Calculated properties

Mg3Y3AgCuZn in P-6, neutral Mg-on-Y antisite, 27-atom cell; SG4; density of states N(E) averaged over approximately E_F ± 0.4 eV: 0.780 states/eV per atom
LaYAgZn in F-43m, cubic; HSE06; density of states N(E) averaged over approximately E_F ± 0.4 eV: 0.745 states/eV per atom
TaS2 in R-3m, rhombohedral; HISS; density of states N(E) averaged over approximately E_F ± 0.4 eV: 0.351 states/eV per atom
Ti3Pd4 in R-3, rhombohedral, V_Ti[0] defect, 28-atom simulation cell; HSE06; density of states N(E) averaged over approximately E_F ± 0.4 eV: 0.635 states/eV per atom
Zr2Pd2Ag2InAl in P-4m2, tetragonal, Al_In[0] defect, 32-atom simulation cell; r2SCAN+SOC; density of states N(E) averaged over approximately E_F ± 0.4 eV: 0.405 states/eV per atom
Ba2Nb5O9 in P4/mmm, tetragonal, Na_Nb defect (5-fold site), 1-in-10 replacement; rev-vdW-DF2; density of states N(E) averaged over approximately E_F ± 0.4 eV: 0.162 states/eV per atom
Fe3Pd4Ni in C2/m, monoclinic, Co_Fe defect (next to 4 Fe and 8 Pd), 1-in-12 replacement; r²SCAN; density of states N(E) averaged over approximately E_F ± 0.4 eV: 0.674 states/eV per atom; electron spin polarization in an energy window around E_F: -63.27 %; total spin magnetic moment of the cell: 46.69 Bohr magnetons; largest atomic spin magnetic moment: 3.479 Bohr magnetons
MoCo3Si2Ge2 in P1; LAK; density of states N(E) averaged over approximately E_F ± 0.4 eV: 0.687 states/eV per atom
TaNb3Ir5 in Imm2, orthorhombic; r²SCAN (remark: doubtful: the cells may differ in a second way, such as a distortion that only some of them made, so their differences needn't come from the stated change); density of states N(E) averaged over approximately E_F ± 0.4 eV: 0.581 states/eV per atom; formation energy referenced to the I4/mmm phases of Ta4Ir5 and Nb4Ir5: -2.684 meV per atom
Rh5GaS8 in I-4m2, tetragonal; HSE06 (remark: doubtful: the run may have ended in a false, metastable or unconverged electronic or spin state); density of states N(E) averaged over approximately E_F ± 0.4 eV: 0.477 states/eV per atom
HfPd in Cmcm, orthorhombic, Pt_Pd defect, 1-in-12 replacement; HSE12s; density of states N(E) averaged over approximately E_F ± 0.4 eV: 0.499 states/eV per atom
La4SnSb2 in I-42d, tetragonal, Sn_Sb[0] defect, 28-atom simulation cell; HSE06; density of states N(E) averaged over approximately E_F ± 0.4 eV: 0.750 states/eV per atom